DFT results

Formula  Symmetry  Case  Theory  Result
CNAS (Ca<sub>3</sub>Al<sub>3</sub>NbSi<sub>2</sub>O<sub>14</sub>)  -  -  Boltzmann equation in the hybrid HSE06  coherence (tunnelling) conductivity normalised to total κ<sub>L</sub> at 300 K (HSE06 + BTE) 49.12 %; max-to-min anisotropy ratio of the phonon thermal conductivity at 300 K from HSE06 BTE calculations 1.15; lowest directional lattice thermal conductivity at 300 K from the Boltzmann transport equation with HSE06 1.65 W/m·K; average frequency-normalised phonon broadening at 300 K at the HSE06 level 4.7 %; average κ<sub>L</sub> at 300 K (HSE06, BTE) 1.73 W/m·K
ordered Hf<sub>0.5</sub>Zr<sub>0.5</sub>O<sub>2</sub>  P2<sub>1</sub>, No. 4  -  Boltzmann equation in r2SCAN  proportion of κ<sub>L</sub> due to wave-like phonon tunnelling at 300 K (Boltzmann equation, r2SCAN) 5.00 %; κ<sub>ph</sub> anisotropy ratio (max/min, 300 K, r2SCAN-BTE) 1.30; κ<sub>lat</sub> along the lowest-conductivity axis (T = 300 K, BTE, r²SCAN) 7.79 W/m·K; average frequency-normalised phonon broadening at 300 K at the r2SCAN level 1.8 %; Tr(κ<sub>L</sub>)/3 (r2SCAN, T = 300 K) 8.82 W/m·K
Pr<sub>3</sub>RuGe<sub>2</sub>  Pnma, No. 62  -  r2SCAN+rVV10  crystallographic density D<sub>x</sub> 7.30 g/cm3; energy relative to the most stable decomposition products 28 meV per atom; DOS at the Fermi level 0.70 per eV per atom
KLi<sub>3</sub>PbO<sub>4</sub>  P-1, No. 2  -  r2SCAN, quasi-harmonic to first order  direction-averaged linear expansion coefficient α<sub>L</sub>(300 K) computed with the r2SCAN functional 17.9 ×10⁻⁶ K⁻¹; thermodynamic Gruneisen parameter γ<sub>th</sub> at T = 300 K from the r2SCAN meta-GGA 1.27; r2SCAN thermal pressure coefficient at 300 K 3.34 MPa/K
Zr<sub>2</sub>Ga<sub>3</sub>  Fdd2, No. 43  -  r2SCAN  calculated bandgap energy 0.00 eV
CdSb<sub>4</sub>O<sub>9</sub>  P2/c, No. 13  temperature: 300, mass of: Sb, mass: 209.0  Boltzmann equation in r2SCAN, with Sb's mass set to 209  average lattice thermal conductivity at 300 K (BTE, r2SCAN) with the atomic mass of one element changed 2.47 W/m·K; largest principal value of the r2SCAN BTE lattice thermal conductivity tensor at 300 K with the mass of one element artificially altered 3.30 W/m·K; minimum over directions of the lattice thermal conductivity κ<sub>l</sub> at 300 K from r2SCAN Boltzmann transport with mass substitution on one element 2.00 W/m·K; lattice thermal conductivity anisotropy κ<sub>max</sub>/κ<sub>min</sub> at 300 K with one element's mass changed (BTE, r2SCAN) 1.65; direction-averaged κ<sub>L</sub> at 300 K without isotope scattering (r2SCAN phonon BTE, modified atomic mass for one element) 2.48 W/m·K; average frequency-normalised phonon broadening at 300 K from Boltzmann transport in r2SCAN with a modified mass for one element 2.72 %
ScFe<sub>10</sub>Si<sub>2</sub>  Immm, No. 71  -  r2SCAN  cell volume per atom 12.5 Å³ per atom
Mg<sub>2</sub>Si<sub>2</sub>AsP<sub>3</sub>  C2, No. 5  -  r2SCANh  calculated bandgap energy 2.03 eV